DFT results

Task: estimate the harmonic transition-state theory on RPBE//rev-vdW-DF2 result for the reaction BF* → B* + F* on Mo(321) precovered with 23.4 B per nm² (1.11 nm² cell) (remark: the surface itself rearranges; the layer rearranges into a lower form than its reference; the layer has a lower arrangement that the search missed).
Answer: log₁₀(k_−1/s⁻¹), reverse step, per site with θ = 1 for each reacting adsorbate, T = 300 °C 7.7

Task: estimate the harmonic transition-state theory on r2SCAN+rVV10//rev-vdW-DF2 result for hfac* + H2O* → Hhfac* + OH* on Ru(0001) (Hhfac: hexafluoroacetylacetone (enol), hfac: hexafluoroacetylacetonate) (remark: the same calculation in rev-vdW-DF2 missed its lab check on barriers).
Answer: log₁₀(k_−1/s⁻¹), reverse step, per site with θ = 1 for each reacting adsorbate, T = 300 °C 11.6

Task: estimate the harmonic transition-state theory on RPBE//rev-vdW-DF2 result for the reaction Mo(N(CH3)2)4* → Mo(CH3NCH2)(N(CH3)2)3* + H* on Si-terminated tetragonal MoSi2(112).
Answer: log₁₀(k_−1/s⁻¹), reverse step, per site with θ = 1 for each reacting adsorbate, T = 300 °C -1.4 and log10 of the reactive sticking coefficient at 300 °C -19.5